First-principles data

DFT (PBEsol) gives La8Te (P-62m) (+4.5% biaxial strain in the (11-20) plane, other dimensions held) a nearest-neighbor distance averaged over all atoms of 3.455 Å, a minimum first-shell coordination distance d_min of Te of 3.267 Å and a maximum distance from Te to its first-shell neighbors of 4.000 Å. DFT (r2SCAN) predicts that Cs2AgSbBr6 (No. 225) (on the lattice of Cs2AgSbI6) has a nearest-neighbor distance averaged over all atoms of 3.186 Å and a mean Br-site bond distance (CN = 2) of 3.008 Å. DFT (PBEsol) gives wurtzite BeO (+1% biaxial strain in the (0001) plane, other dimensions held) a nearest-neighbor distance averaged over all atoms of 1.658 Å, a minimum first-shell coordination distance d_min of Be of 1.658 Å and a maximum distance from Be to its first-shell neighbors of 1.659 Å. DFT (r2SCAN) predicts that a two-dimensional crystal of ordered GaSe0.75S0.25 has a nearest-neighbor distance averaged over all atoms of 2.413 Å, a distance between the outermost atomic planes of 4.798 Å, a cell parameter a of 3.723 Å, a unit cell dimension b of 6.447 Å and a mean Ga-site bond distance (CN = 4) of 2.434 Å. DFT (PBEsol) predicts that a sheet of Cu2WS4 (+2% uniaxial strain in its plane, at right angles to a shortest lattice vector) has a nearest-neighbor distance averaged over all atoms of 2.255 Å, a distance between the outermost atomic planes of 2.566 Å, a minimum first-shell coordination distance d_min of Cu of 2.304 Å, a maximum distance from Cu to its first-shell neighbors of 2.315 Å and an in-plane transverse strain of -0.194 %. PBE+D3(BJ) gives WVS4 (No. 164) (+2% biaxial strain in the (0001) plane, other dimensions held) a nearest-neighbor distance averaged over all atoms of 2.389 Å, a minimum first-shell coordination distance d_min of S of 2.358 Å and a maximum distance from S to its first-shell neighbors of 2.419 Å. r²SCAN+rVV10 gives ordered GeSe0.5Te0.5 (No. 11) (+3.6% shear strain between [010] and [100]) a nearest-neighbor distance averaged over all atoms of 2.623 Å, a minimum first-shell coordination distance d_min of Te of 2.781 Å and a maximum distance from Te to its first-shell neighbors of 3.401 Å. r²SCAN+D3(BJ) gives WZrS3Se (No. 156) (on the lattice of WMoS3Se) a nearest-neighbor distance averaged over all atoms of 2.463 Å and a mean Zr-site bond distance (CN = 6) of 2.488 Å. DFT (PBEsol) gives Fe3Co2Pt (P4/mmm) (-2.25% biaxial strain in the (001) plane, other dimensions held) a nearest-neighbor distance averaged over all atoms of 2.454 Å, a minimum first-shell coordination distance d_min of Co of 2.386 Å and a maximum distance from Co to its first-shell neighbors of 2.604 Å. PBE+D3(BJ) gives W4As3Te2I3 (Pm) (on the lattice of W4As3Te2Br3) a nearest-neighbor distance averaged over all atoms of 2.621 Å. DFT (PBEsol) gives a two-dimensional crystal of ordered GaSe0.5S0.5 a nearest-neighbor distance averaged over all atoms of 2.394 Å, a distance between the outermost atomic planes of 4.696 Å, a cell parameter a of 3.653 Å and a mean Ga-site bond distance (CN = 4) of 2.404 Å. DFT (PBEsol) gives Rb2TiCl4Br2 (No. 44) (on the lattice of Cs2TiCl4Br2) a nearest-neighbor distance averaged over all atoms of 2.665 Å and a mean Rb-site bond distance (CN = 12) of 3.666 Å. DFT (r2SCAN) predicts that ordered Sr0.25Ca0.75Si2 (No. 21) (-3.6% uniaxial strain along [010], other dimensions held) has a nearest-neighbor distance averaged over all atoms of 2.525 Å, a minimum first-shell coordination distance d_min of Sr of 3.083 Å and a maximum distance from Sr to its first-shell neighbors of 3.268 Å. DFT (PBEsol) gives Pt4B3 (No. 15) (on the lattice of Ni4B3) a nearest-neighbor distance averaged over all atoms of 1.932 Å and a mean Pt-site bond distance (CN = 5) of 2.097 Å. DFT (r2SCAN) predicts that TiSn3S4Se4 (No. 12) (+3% biaxial strain in the (010) plane, other dimensions held) has a nearest-neighbor distance averaged over all atoms of 2.581 Å, a minimum first-shell coordination distance d_min of S of 2.473 Å and a maximum distance from S to its first-shell neighbors of 2.623 Å. DFT (PBEsol) gives RbYOSe (No. 25) (on the lattice of RbYOS) a nearest-neighbor distance averaged over all atoms of 2.423 Å and a mean Se-site bond distance (CN = 2) of 2.670 Å. DFT (PBE) gives a two-dimensional crystal of NbReS4 a nearest-neighbor distance averaged over all atoms of 2.410 Å, a distance between the outermost atomic planes of 3.197 Å, a cell parameter a of 3.210 Å, a unit cell dimension b of 5.565 Å and a mean Nb-site bond distance (CN = 6) of 2.461 Å. DFT (PBE) gives Nb3AsP2 (Cm) (+2.25% biaxial strain in the (001) plane, other dimensions held) a nearest-neighbor distance averaged over all atoms of 2.583 Å, a minimum first-shell coordination distance d_min of P of 2.544 Å and a maximum distance from P to its first-shell neighbors of 2.617 Å. DFT (PBE) gives a sheet of VMoS4 (on the lattice of WMoS4) a nearest-neighbor distance averaged over all atoms of 2.377 Å, a distance between the outermost atomic planes of 3.126 Å and a mean V-site bond distance (CN = 6) of 2.363 Å. rev-vdW-DF2 gives BN (No. 187) (+0.75% shear strain between [1-100] and [0001]) a nearest-neighbor distance averaged over all atoms of 1.449 Å, a minimum first-shell coordination distance d_min of B of 1.449 Å and a maximum distance from B to its first-shell neighbors of 1.450 Å. DFT (r2SCAN) predicts that Al3PAsSb (No. 156) (+0.75% shear strain between [0001] and [11-20]) has a nearest-neighbor distance averaged over all atoms of 2.453 Å, a minimum first-shell coordination distance d_min of Al of 2.370 Å and a maximum distance from Al to its first-shell neighbors of 2.658 Å. DFT (PBE) predicts that Pb2SSe (R-3m) (+4.5% uniaxial strain along [0001], other dimensions held) has a nearest-neighbor distance averaged over all atoms of 3.079 Å, a minimum first-shell coordination distance d_min of Pb of 3.059 Å and a maximum distance from Pb to its first-shell neighbors of 3.138 Å. DFT (PBEsol) predicts that Rb2PtC2 (P-3m1) (on the lattice of K2PtC2) has a nearest-neighbor distance averaged over all atoms of 2.096 Å and a mean Rb-site bond distance (CN = 3) of 2.992 Å. DFT (PBE) gives Ga2Al3BAs6 (No. 156) (+0.75% shear strain between [11-20] and [1-100]) a nearest-neighbor distance averaged over all atoms of 2.386 Å, a minimum first-shell coordination distance d_min of Al of 2.445 Å and a maximum distance from Al to its first-shell neighbors of 2.503 Å.